With MACE-MPA-0 (machine-learned potential), we obtain for Ta2HfVN4 (P4mm) a volume of 10.6 Å^3/atom.
With DFT-r2SCAN, we obtain for wolframite indium orthotantalate ([100]–[010] shear strain: +2.25%) an average distance from each atom to its closest neighbor of 1.959 Å, a shortest In nearest-neighbour distance of 2.116 Å and a maximum first-shell bond length around indium of 2.264 Å.